Computed values

[r²SCAN+rVV10] (0001)-oriented wurtzite AlN between short-circuited niobium-terminated NbN(111) electrodes, t_FE = 8 cation layers, NbN (rock salt) strained to the FE, abrupt interfaces, single domain (remark: this method missed its lab check; an electrode reconstructed; includes any change in the interface's bonding): change in the electron barrier on polarization switching (pointing away from the electrode minus toward it) = 0.53 eV, change in the electron barrier on polarization switching (pointing away from the electrode minus toward it, scaled to a thick film) = 0.54 eV, effective screening length = 0.018 Å
[r²SCAN+rVV10] clean rutile TiO₂(110) surface, etch step Br2(g) → Br (on 1 O) + Br (on 1 Ti) (Br2 breaking its Br-Br bond), 1.15 nm² surface cell (remark: not checked against measurements; sensitive to the slab's thickness): activation barrier (from the adsorbed state) = 0.93 eV, transition-state energy (relative to the separated reactants) = 0.24 eV, reverse barrier = 0.64 eV, overall barrier (largest rise from any state to a later one) = 0.93 eV
[scalar-relativistic PBE0] isolated Co⁰–I⁰ atom pair, state: lowest found, energy reference: free atoms (remark: not checked against measurements): interaction energy (1.3 Å apart) = 40.66 eV, interaction energy (1.4 Å apart) = 25.53 eV, interaction energy (1.5 Å apart) = 15.68 eV, interaction energy (1.6 Å apart) = 9.044 eV, interaction energy (1.8 Å apart) = 1.718 eV, interaction energy (2 Å apart) = -1.391 eV
[DD-RSH-CAM] rutile germanium dioxide (space group P4₂/mnm, tetragonal), Pᵢ (remark: a lower state may be missing; an unsure finite-size correction; the host's gap may be too wide; this method missed its lab check): transition level above valence band (+5/+3) = 3.29 eV, transition level below conduction band (+5/+3) = 1.95 eV
[a collision-limit estimate on ωB97M-V//PBE0-D3(BJ)] gas-phase reaction GeMe3(OSiH3) → GeMe2(OSiH3) + Me (remark: not checked against measurements): log10 of an upper bound on the high-pressure rate constant in s⁻¹ (200 °C) = -18.7, log10 of an upper bound on the high-pressure rate constant in s⁻¹ (300 °C) = -12.2, log10 of an upper bound on the high-pressure rate constant in s⁻¹ (400 °C) = -7.7
[r²SCAN-D4/SMD//B3LYP-D4 with 12 explicit outer waters] displacement of 2 H₂O from aqueous [Sc(H₂O)₇]³⁺ by one H₂PO₄⁻ anion to form [Sc(H₂PO₄)(H₂O)₅]²⁺, ligand, in any protonation state: phosphate (remark: the same calculation in ωB97M-V/SMD missed its lab check; the method's mean absolute error on like measurements is 1.9 log units): log10 of the binding constant at 25 °C = 3.7
[r²SCAN on r²SCAN+rVV10 geometries] bare Cu(111) slab, O atom (in OH; bonded to H, and to 3 Cu of the surface) of reacted H2O2 (split into 2 × OH (on Cu)), surface coverage 1.14 nm⁻² (remark: other products may be lower): Bader charge of O (ground state) = -1.25 e, Bader charge of O (with the core hole, counting its charge) = -0.89 e, adsorbate's gain of Bader electrons with the core hole (which overstates the charge transfer) = 0.48
[harmonic transition-state theory on RPBE//rev-vdW-DF2] the reaction Al(N(CH3)2)3Br* → Al(N(CH3)2)2Br* + N(CH3)2* on Al-terminated Al3Ti(110): log10 of the forward rate constant in s⁻¹ (200 °C) = 8.9, log10 of the forward rate constant in s⁻¹ (300 °C) = 9.7, log10 of the forward rate constant in s⁻¹ (400 °C) = 10.2, log10 of the backward rate constant in s⁻¹ (300 °C, per site at unit coverages) = -1.1
[r²SCAN + T-matrix and Boltzmann transport] diamond cubic silicon (space group Fd3̄m, cubic), substitutional vanadium dopant, -1 charge state with 2 unpaired e⁻, excluding scattering by free carriers (remark: this method missed its lab check on dopants that give free carriers; leaves out scattering by the defect's spin or reorientation): threshold defect concentration (lowering the lattice thermal conductivity at 300 K by 10%) = 5.3e+18 cm⁻³, threshold defect concentration (lowering the lattice thermal conductivity at 300 K by 50%) = 1.1e+20 cm⁻³
[r²SCAN with a full core hole] InGaZnO₄ (amorphous, quench rate = 3 K/ps), O atom (neighbours Ga at 1.88 Å (which has 4 O), Ga at 1.90 Å (4 O), In at 2.24 Å (5 O), Zn at 2.45 Å (5 O)), defect-free quenched configuration #1, spectral broadening 1 eV, measured ZnO peak used as the energy calibration standard (remark: not checked against measurements; a learned potential made the glass): peak cross-section of the O K-edge absorption (1st of 2 peaks) = 1.13 Mb, peak cross-section of the O K-edge absorption (2nd of 2 peaks) = 0.46 Mb
[r²SCAN+rVV10] methylated amorphous SiO2 (a model of SiOCH), with 2.8 Si-CH3 and 1.4 OH per nm², reaction O-[C4H12NSi]* + RuCp2 → O-Ru(C5H5)* + [C4H12NSi]C5H5 (RuCp2 = bis(cyclopentadienyl)ruthenium) at a full inhibitor layer of bis(dimethylamino)dimethylsilane (bound by SiMe2(NMe2)2 + H* → SiC4H12N* + C2H7N; 0.7 per nm²), 1.45 nm² cell (remark: one patch of a glass that a learned potential made; the slab may have a lower form): reacting Si-C distance at the transition state = 1.98 Å, reacting Ru-O distance at the transition state = 2.69 Å, reacting Si-O distance at the transition state = 2.23 Å, reacting Ru-C distance at the transition state (shortest of 5) = 2.17 Å, reacting Ru-C distance at the transition state (longest of 5) = 2.52 Å
[r²SCAN ΔSCF on r²SCAN+rVV10 geometries] bare monoclinic HfO2(-111), F atom (in F5Mo; bonded to Mo, and to 2 Hf of the surface) of the adsorbed product of the step MoF6 → MoF5* + F*, coverage 0.76 per nm² (remark: not checked against measurements; the product may have lower forms): core-level F 1s binding-energy shift (relative to F bonded to Mo in gaseous MoF6) = -2.94 eV, initial-state part of the F 1s shift (relative to F bonded to Mo in gaseous MoF6) = -1.81 eV, final-state (screening) part of the F 1s shift (relative to F bonded to Mo in gaseous MoF6) = -1.13 eV